Calculated properties

r2SCAN+D3(BJ) run on Mo4ReS6Te4 in R3m, external pressure of 1 GPa finished: electronic density of states near the Fermi level (within about 0.4 eV) = 0.268 states/eV per atom